Calculated properties

When AuAlS2 (R-3m, No. 166) is calculated with r2SCAN + spin-orbit coupling, the valence spin splitting is 0.00 meV, the valence spin splitting coefficient α is 0.00 eV Å, the conduction spin splitting is 0.00 meV and the conduction spin splitting coefficient α is 0.00 eV Å. We ran r2SCAN + spin-orbit coupling on InSbCl6 (P3, No. 143) and found that its valence spin splitting is 0.00 meV and its conduction spin splitting is 0.00 meV. When In2(C2O4)3·6H2O (P21/c) is calculated with r2SCAN + spin-orbit coupling, the valence spin splitting is 0.00 meV, the valence spin splitting coefficient α is 0.00 eV Å, the conduction spin splitting is 0.00 meV and the conduction spin splitting coefficient α is 0.00 eV Å. We ran r2SCAN + spin-orbit coupling on C17H20O (Cc, No. 9) and found that its valence spin splitting is 0.00 meV and its conduction spin splitting is 0.00 meV.